Calculated properties

Within GGA-PBE, Ag₃Pt [Pm3̄m, #221] is found to have a cell volume per atom of 17.1 Å^3/atom. The point defect Si_N (site 1 of 2) in In₂NAs [P3m1, #156] (25% Si) was studied in GGA-PBE, where its electronic density of states near the Fermi level (within about 0.4 eV) equals 0.183 states/eV per atom. The (1 1 0) surface of eta-AuSn₄ [Ccce, #68] (8.7 Å film) was studied in GGA-PBE, where its surface formation energy equals 0.39 J/m2. A sheet of 3R-MoS2 [R3m] (1 layer) was studied in LDA, where its calculated min. direct gap equals 1.822 eV. Within PET-MAD-S 1.6 (machine-learned potential), the (111) surface of Mg3Sc [Pm-3m] (10.3 Å film) is found to have a surface formation energy of 0.91 J/m2. Within r²SCAN, Ga substituting for Zn (site 2 of 5) in MgZn5S3Te3 [Pm] (1 in 10) is found to have a substitution energy E_sub of 1.49 eV. The (1 0 0) surface of AuCu [Pmmn, #59] (8.4 Å film) was studied in MS2 (remark: doubtful: it includes the strain energy of another functional's geometry), where its surface formation energy equals 1.57 J/m2. RuAl₂ [I4/mmm, #139] was studied in RPBE (remark: doubtful: it includes the strain energy of another functional's geometry), where its formation energy per atom equals -0.65 eV/atom.